First-principles data

DFT (PBEsol) run on wz-Al0.67Sc0.33N containing substitutional C and O at anion-site fractions of 2.08% and 2.08%, respectively, zero external stress, random alloy modelled by one Al32Sc16CN46O SQS finished: √(C33^D/ρ) = 8.46 km/s
HSE06 hybrid DFT run on wurtzite Al0.67Sc0.33N with Mg on 2.08% of the cation sites and O on 2.08% of the anion sites, stress-free, one quasi-random Al31Sc16MgN47O cell finished: √(C33^D/ρ) = 8.75 km/s
DFT (PBEsol) run on wurtzite GaN doped with 16.7% Sc on the cation sites, film orientation (0001), +2% biaxial strain, Ga40Sc8N48 simulation cell, one quasi-random structure (remark: not checked against measurements) finished: √(C33^D/ρ) = 7.11 km/s
r2SCAN+rVV10 run on wurtzite AlN with substitutional Ca on 12.5% of cations, charge-compensated by N vacancies on 4.17% of the N sublattice, zero external stress, random alloy modelled by one Al42Ca6N46 SQS finished: √(C33^D/ρ) = 9.85 km/s
r2SCAN meta-GGA run on wurtzite AlN doped with 16.7% Sc on the cation sites, film orientation (0001), -2% biaxial strain, Al40Sc8N48 simulation cell, one quasi-random structure (remark: not checked against measurements) finished: √(C33^D/ρ) = 10.34 km/s
DFT-LDA run on AlN (wurtzite), Ca content 4.17% and Ta content 2.08% of cation sites, zero external stress, random alloy modelled by one Al45Ca2TaN48 SQS finished: √(C33^D/ρ) = 10.08 km/s
r2SCAN+rVV10 run on wurtzite AlN doped with 8.33% Y on the cation sites, film orientation (0001), +1% biaxial strain, Al44Y4N48 simulation cell, one quasi-random structure (remark: not checked against measurements) finished: √(C33^D/ρ) = 9.97 km/s
HSE06 hybrid DFT run on wurtzite GaN with Sc on 29.2% of the cation sites, stress-free, one quasi-random Ga34Sc14N48 cell (remark: not checked against measurements) finished: √(C33^D/ρ) = 7.35 km/s
r2SCAN+rVV10 run on AlN (wurtzite), Zn content 8.33% and Ti content 8.33% of cation sites, film orientation (0001), 0% biaxial strain, Al40Zn4Ti4N48 simulation cell, one quasi-random structure (remark: not checked against measurements) finished: √(C33^D/ρ) = 10.03 km/s
DFT-LDA run on AlN (wurtzite), Ga content 8.33% and La content 8.33% of cation sites, zero external stress, random alloy modelled by one Al40Ga4La4N48 SQS finished: √(C33^D/ρ) = 9.26 km/s
r2SCAN meta-GGA run on wurtzite Al0.83Sc0.17N doped with 4.17% La on the cation sites, zero external stress, random alloy modelled by one Al38Sc8La2N48 SQS finished: √(C33^D/ρ) = 9.37 km/s
r2SCAN+rVV10 run on wurtzite AlN with B on 16.7% of the cation sites, (0001) film at +3% biaxial strain, one quasi-random Al40B8N48 cell (remark: not checked against measurements) finished: √(C33^D/ρ) = 10.88 km/s
DFT-LDA run on wurtzite AlN doped with 4.17% Gd on the cation sites, zero external stress, random alloy modelled by one Al46Gd2N48 SQS finished: √(C33^D/ρ) = 10.12 km/s
DFT-LDA run on wurtzite GaN with Mg on 8.33% of the cation sites and Ta on 4.17% of the cation sites, stress-free, one quasi-random Ga42Mg4Ta2N48 cell (remark: not checked against measurements) finished: √(C33^D/ρ) = 7.67 km/s
DFT-LDA run on wurtzite Al0.75Sc0.25N doped with 25% Ga on the cation sites, zero external stress, random alloy modelled by one Al24Sc12Ga12N48 SQS finished: √(C33^D/ρ) = 8.37 km/s
r2SCAN meta-GGA run on wurtzite AlN doped with 16.7% In on the cation sites, film orientation (0001), -1% biaxial strain, Al40In8N48 simulation cell, one quasi-random structure (remark: not checked against measurements) finished: √(C33^D/ρ) = 9.76 km/s
DFT-LDA run on wurtzite ZnO doped with 8.33% Be on the cation sites, film orientation (0001), -3% biaxial strain, Zn44Be4O48 simulation cell, one quasi-random structure (remark: not checked against measurements) finished: √(C33^D/ρ) = 7.33 km/s
DFT-LDA run on wurtzite ZnO with Mg on 16.7% of the cation sites, (0001) film at -1% biaxial strain, one quasi-random Zn40Mg8O48 cell (remark: not checked against measurements) finished: √(C33^D/ρ) = 6.94 km/s
r2SCAN+rVV10 run on wz-Al0.75Sc0.25N containing substitutional C and O at anion-site fractions of 2.08% and 2.08%, respectively, zero external stress, random alloy modelled by one Al36Sc12CN46O SQS finished: √(C33^D/ρ) = 9.30 km/s
r2SCAN meta-GGA run on AlN (wurtzite), Sr content 4.17% and Si content 4.17% of cation sites, zero external stress, random alloy modelled by one Al44Sr2Si2N48 SQS finished: √(C33^D/ρ) = 10.65 km/s
r2SCAN meta-GGA run on w-AlN with 8.33% La on the cation sublattice, ordered as complete columns parallel to c, σ = 0, Al44La4N48 supercell finished: √(C33^D/ρ) = 10.32 km/s
r2SCAN meta-GGA run on wurtzite AlN with Mg on 8.33% of the cation sites and Zr on 8.33% of the cation sites, (0001) film at -2% biaxial strain, one quasi-random Al40Mg4Zr4N48 cell (remark: not checked against measurements) finished: √(C33^D/ρ) = 10.28 km/s
r2SCAN meta-GGA run on AlN (wurtzite), Mg content 16.7% and Si content 16.7% of cation sites, zero external stress, random alloy modelled by one Al32Mg8Si8N48 SQS finished: √(C33^D/ρ) = 10.73 km/s
HSE06 hybrid DFT run on wurtzite Al0.67Sc0.33N with Be on 12.5% of the cation sites and compensating vacancies on 4.17% of the N sites, stress-free, one quasi-random Al26Sc16Be6N46 cell finished: √(C33^D/ρ) = 8.48 km/s